Ta2O5 [Pnma], Zr on Ta's site by r2SCAN, against HSE06's band edges => acceptor energy level EA measured from the top of the valence band 1.06 eV, deepest defect energy level (above the VBM or below the CBM, whichever is closer) 1.06 eV
AlGaCuLiS4 [P222_1], P-for-S substitution by r2SCAN+rVV10, against HSE06's band edges => acceptor energy level EA measured from the top of the valence band 1.20 eV, deepest defect energy level (above the VBM or below the CBM, whichever is closer) 1.20 eV, classical energy barrier to non-radiative capture at the defect 4.92 eV
ZnAgKSiO4 [Pc], B-for-Si substitution by r2SCAN, against HSE06's band edges => acceptor energy level EA measured from the top of the valence band 1.57 eV, deepest defect energy level (above the VBM or below the CBM, whichever is closer) 1.57 eV
InAlS3 (indium aluminum sulfide) [P6_1], Mg-for-Al substitution by r2SCAN, against HSE06's band edges => acceptor energy level EA measured from the top of the valence band 0.92 eV, deepest defect energy level (above the VBM or below the CBM, whichever is closer) 0.92 eV
Ba9La2S12 (barium lanthanum sulfide) [C2/m], K-for-Ba substitution by r2SCAN+rVV10, against HSE06's band edges => acceptor energy level EA measured from the top of the valence band 0.73 eV
AgNb3O8 (silver niobium oxide) [C2/c], Ag vacancy by r2SCAN, against HSE06's band edges => acceptor energy level EA measured from the top of the valence band 0.49 eV, deepest defect energy level (above the VBM or below the CBM, whichever is closer) 0.49 eV
silver(III) fluoride [C2/c], F vacancy by r2SCAN, against HSE06's band edges => acceptor energy level EA measured from the top of the valence band 1.39 eV, deepest defect energy level (above the VBM or below the CBM, whichever is closer) 0.32 eV
wurtzite beryllium sulphide, Li-for-Be substitution by r2SCAN+rVV10, against HSE06's band edges => acceptor energy level EA measured from the top of the valence band 0.51 eV, deepest defect energy level (above the VBM or below the CBM, whichever is closer) 0.51 eV, peak emission energy Eem of the defect 3.77 eV, classical energy barrier to non-radiative capture at the defect 10.27 eV
ZnBe3Te4 (zinc beryllium telluride) [Pmn2_1], Sb-for-Te substitution by r2SCAN+rVV10, against HSE06's band edges => acceptor energy level EA measured from the top of the valence band 0.47 eV, deepest defect energy level (above the VBM or below the CBM, whichever is closer) 0.47 eV
HfMo2O8 [P-31c], interstitial Ru by r2SCAN+rVV10, against HSE06's band edges => acceptor energy level EA measured from the top of the valence band 4.33 eV, deepest defect energy level (above the VBM or below the CBM, whichever is closer) 2.12 eV
RbSc(CO3)2 [R-3], B on C's site by r2SCAN, against HSE06's band edges => acceptor energy level EA measured from the top of the valence band 1.87 eV, deepest defect energy level (above the VBM or below the CBM, whichever is closer) 1.87 eV
AlZn4Cd2CuS8 [P-42m], Li-for-Zn substitution by r2SCAN, against HSE06's band edges => acceptor energy level EA measured from the top of the valence band 0.62 eV, deepest defect energy level (above the VBM or below the CBM, whichever is closer) 0.62 eV, acceptor PL peak energy 1.69 eV, classical energy barrier to non-radiative capture at the defect 3.25 eV